First-principles data

Compound & Space group & expt. & Theory & Formation enthalpy [eV per atom] \\
\hline
Hf$_2$VO$_6$ (hafnium vanadium oxide) & P4$_2$/mnm, tetragonal & - & DFT-PBE & -3.0 \\
InLiSiTe$_4$ & I-4, tetragonal & - & DFT-r2SCAN & -0.5 \\
NaLuS$_2$ (sodium lutetium sulfide) & P-3m1, trigonal & - & DFT-r2SCAN & -2.1 \\
LiTlTeCl6 & P312 & - & r²SCAN+rVV10 & -1.2 \\
Sc$_3$AlB$_4$O$_{12}$ & R32, rhombohedral & - & DFT-r2SCAN & -3.0 \\
Mn$_4$CrS$_5$ (manganese chromium sulfide) & Cmc2$_1$, orthorhombic & - & r²SCAN+rVV10 & -1.0 \\
Mn5Si3-type Y$_5$Si$_3$ & - & - & DFT-r2SCAN & -0.8 \\
CoAlSi (cobalt aluminum silicide) & Pnma, orthorhombic & - & DFT-r2SCAN & -0.3 \\
Sr$_2$ZnOsO$_6$ (strontium zinc osmium oxide) & I4/m, tetragonal & - & DFT-r2SCAN & -2.2 \\
Li$_4$Fe$_5$MoO$_{10}$ (lithium iron molybdenum oxide) & P-1, triclinic & - & r²SCAN+U & -1.8 \\
AlSbTe & Cc, monoclinic & - & r²SCANh & -0.3 \\
Cu$_2$GeTe$_3$ (copper germanium telluride) & Cc, monoclinic & Cu2GeTe3 (phase not stated): formation enthalpy -92 kJ/mol (298 K, EMF) & DFT-r2SCAN & -0.1 \\
intermetallic Y$_2$Tl & P6$_3$/mmc, hexagonal & - & DFT-r2SCAN & -0.4 \\
MnCrS$_2$ (manganese chromium sulfide) & Pmma, orthorhombic & - & DFT-r2SCAN & -0.9 \\
Mn3Sn2 & Pnma & - & DFT-r2SCAN & -0.1 \\
Re2OsC & P-6m2 & - & DFT-r2SCAN & -0.1 \\